DFT results

r2SCAN meta-GGA predicts that Ba₄SbTe₂F [#139] has an elastic stiffness c33 of 50.92 GPa, an elastic stiffness c44 of 11.83 GPa, a Poisson's ratio (Voigt–Reuss–Hill average) of 0.241, an aggregate compressional wave velocity VP of 3.197 km/s, an isotropic aggregate VS of 1.867 km/s and a Debye temperature from elastic constants of 178.9 K. r2SCAN meta-GGA gives GaAu₃Te₄ [#121] an elastic stiffness c33 of 71.24 GPa, an elastic stiffness c44 of 18.23 GPa and a Poisson's ratio (Voigt–Reuss–Hill average) of 0.406.